Simulation summary

low-density non-crystalline InGaZnO$_4$ (mass density 5.24 g/cm³), In atom (neighbours O at 2.00, 2.04, 2.13 and 2.15 Å; nearest metal Ga at 3.07 Å; 5.13 Å from the defect) at an O vacancy (charge +1; the missing O was bonded to 1 In and 2 Zn; nearest metals Zn at 2.1 Å, Zn at 2.2 Å, In at 2.2 Å, Zn at 3.5 Å and In at 5.0 Å) by LAK on r²SCAN geometries (remark: a learned potential made the glass; this form is never the stable one in HSE06) → s-orbital spin population in the atom's PAW sphere 0.004 electrons, p spin population ρ$_p$ inside the atom's PAW sphere 0.000 electrons, d component of the site-projected spin magnetisation (PAW sphere) 0.001 electrons